Simulation summary

formula & space group & theory & remark & result \\
\hline
Ga2AlPSb2 & P3m1, #156 & PET-OMat-S (machine-learned potential) & - & elastic constant C44 27.68 GPa; Poisson's ratio (Hill average) 0.249; Vickers hardness (empirical estimate) 4.839 GPa; longitudinal speed of sound in a polycrystal 4.581 km/s; transverse speed of sound in a polycrystal 2.647 km/s; elastic Debye temperature 292.8 K \\
HfTi2SnC4 & P3m1, #156 & SevenNet-0 (machine-learned potential) & - & elastic constant C44 45.11 GPa; Poisson's ratio (Hill average) 0.372; longitudinal speed of sound in a polycrystal 5.464 km/s; transverse speed of sound in a polycrystal 2.469 km/s; elastic Debye temperature 339.8 K \\
TiIrRhPb & I-4m2, #119 & PET-OMat-S (machine-learned potential) & - & elastic constant C44 54.43 GPa; Poisson's ratio (Hill average) 0.354; longitudinal speed of sound in a polycrystal 4.261 km/s; transverse speed of sound in a polycrystal 2.027 km/s; elastic Debye temperature 265.9 K \\
SrPd2Sb & R-3m & PET-OMAD-S (machine-learned potential) & - & elastic constant C44 17.35 GPa; Poisson's ratio (Hill average) 0.283; longitudinal speed of sound in a polycrystal 3.679 km/s; transverse speed of sound in a polycrystal 2.025 km/s; elastic Debye temperature 235.4 K \\
MgTiRhTl & F-43m & PBEsol & - & elastic constant C44 48.82 GPa; Poisson's ratio (Hill average) 0.425 \\
BaGa6 & P4/mmm, #123 & PET-MAD-S 1.6 (machine-learned potential) & - & elastic constant C44 20.83 GPa; Poisson's ratio (Hill average) 0.268; longitudinal speed of sound in a polycrystal 3.788 km/s; transverse speed of sound in a polycrystal 2.132 km/s; elastic Debye temperature 251.7 K \\
Hf2ZrAl & P4/mmm, #123 & MACE-MPA-0 (machine-learned potential) & - & elastic constant C44 82.58 GPa; Poisson's ratio (Hill average) 0.313; longitudinal speed of sound in a polycrystal 4.545 km/s; transverse speed of sound in a polycrystal 2.373 km/s; elastic Debye temperature 288.5 K \\
Cs2CaI2Cl2 & I4/mmm & PET-MAD-S 1.6 (machine-learned potential) & - & elastic constant C44 4.55 GPa; highest zone-centre vibration of the computed cell 246.6 cm⁻¹; Poisson's ratio (Hill average) 0.300; longitudinal speed of sound in a polycrystal 2.562 km/s; transverse speed of sound in a polycrystal 1.368 km/s; elastic Debye temperature 126.5 K \\
LiAgZnIn & F-43m, #216 & HSE06 & - & elastic constant C44 49.74 GPa; Poisson's ratio (Hill average) 0.354 \\
CuHg2AlTe4 & I-42m, #121 & PBEsol & - & elastic constant C44 25.70 GPa; Poisson's ratio (Hill average) 0.333; longitudinal speed of sound in a polycrystal 3.273 km/s; transverse speed of sound in a polycrystal 1.637 km/s; elastic Debye temperature 175.2 K \\
W4NiGaC2 & P-6m2 & HSE06 & - & elastic constant C44 106.4 GPa; Poisson's ratio (Hill average) 0.317; longitudinal speed of sound in a polycrystal 5.258 km/s; transverse speed of sound in a polycrystal 2.723 km/s; elastic Debye temperature 388.0 K \\
CaAuAs & P63mc, #186 & PET-MAD-S 1.6 (machine-learned potential) & doubtful & elastic constant C44 22.58 GPa; Poisson's ratio (Hill average) 0.290; longitudinal speed of sound in a polycrystal 3.629 km/s; transverse speed of sound in a polycrystal 1.974 km/s; elastic Debye temperature 232.5 K \\
HfSi4C5 & P3m1, #156 & GFN1-xTB (tight binding) & doubtful: the cell is unstable against strain in DFT & elastic constant C44 8.41 GPa; Poisson's ratio (Hill average) 0.373 \\
PdGeTe & F-43m, #216 & PBEsol & - & elastic constant C44 20.01 GPa; Drude plasma energy (mean over directions) 2.610 eV; resistivity times mean free path, ρλ (mean over directions) 45.76 10⁻¹⁶ Ω m²; Poisson's ratio (Hill average) 0.388; longitudinal speed of sound in a polycrystal 4.024 km/s; transverse speed of sound in a polycrystal 1.723 km/s \\
InGa5P5Sb & P3m1, #156 & PBEsol & - & elastic constant C44 33.61 GPa; Poisson's ratio (Hill average) 0.265; Vickers hardness (empirical estimate) 5.969 GPa; longitudinal speed of sound in a polycrystal 5.188 km/s; transverse speed of sound in a polycrystal 2.933 km/s; elastic Debye temperature 345.1 K \\
CsKIn2Pb2 & P4mm, #99 & HSE06 & - & elastic constant C44 4.87 GPa; Poisson's ratio (Hill average) 0.271; longitudinal speed of sound in a polycrystal 1.983 km/s; transverse speed of sound in a polycrystal 1.111 km/s; elastic Debye temperature 108.6 K \\